Hg2SSe (R-3m)
functional: GGA-PBE
lowest zone-center optical phonon frequency (negative if imaginary): -114.5 cm⁻¹

tungsten ruthenium oxide WRu₃O₈ (Cmmm)
functional: MACE-MPA-0 (machine-learned potential)
lowest zone-center optical phonon frequency (negative if imaginary): 122.5 cm⁻¹

fluorite-type cobalt disilicide, +2.4% strain along [111], no Poisson relaxation
functional: CHGNet 0.3.0 (machine-learned potential)
lowest zone-center optical phonon frequency (negative if imaginary): -73.57 cm⁻¹

ordered Cd₀.₅Zn₀.₅O (P3m1)
functional: GGA-PBE
lowest zone-center optical phonon frequency (negative if imaginary): 79.94 cm⁻¹